First-principles data

With DFT-HSE06, we obtain for NiAs-type RhTe a calculated energy gap of 0.00 eV.

Calculations on Ga2AlNP2 (space group Imm2) with DFT-PBEsol yield a directionally averaged hole effective mass (harmonic mean) of 0.212 m0, a Voigt–Reuss–Hill shear modulus of 59.99 GPa, a VRH Young's modulus of 151.7 GPa, a Poisson's ratio (Voigt–Reuss–Hill average) of 0.264 and an empirically estimated Vickers hardness of 9.059 GPa.

With DFT-PBEsol, we obtain for Al1 Ga1 N3 Sc1 (space group I4mm, no. 107) (+3% shear strain between [110] and [001]) an average nearest-neighbor distance of 2.029 Å, a minimum first-shell coordination distance d_min of Sc of 2.157 Å and a maximum first-shell Sc–neighbour separation r_max of 2.193 Å.

With r²SCAN+rVV10, we obtain for Al2 P1 Sb1 (space group P-4m2, no. 115) a heat of formation of -0.40 eV per atom.